compound  symmetry  theory  bandwidth of hyperbolic dispersion [eV]  average interband ε₂ between 800 and 2500 nm
Au1 Ca1 Rh1  Imma, no. 74  DFT (r2SCAN)  0.00  40
Al8 La1 Sc3  P3m1, no. 156  DFT (r2SCAN)  0.00  41
Al1 Ca1 Cu1 Sr1  R3m, no. 160  r²SCAN+rVV10  0.00  28
Ge1 Pd4 Si3 Y2  P-4m2, no. 115  DFT (r2SCAN)  0.00  29